Calculated properties

Calculations on a 2D slab of TiFeI₆ (R3, rhombohedral) (2-layer) with DFT-LDA (remark: doubtful) yield a magnetic moment per atom of 0.50 μB per atom.

Calculations on a neutral V_As center (site 2 of 3) in Al₂AsP (P3m1, trigonal) (48-site supercell) with DFT-LDA (remark: doubtful: the moment doesn't fit the electron count, so bands are partly filled on this k-mesh) yield a total magnetic moment per cell of 0.556 μ_B and a largest local magnetic moment (spin contribution) of 0.028 μ_B.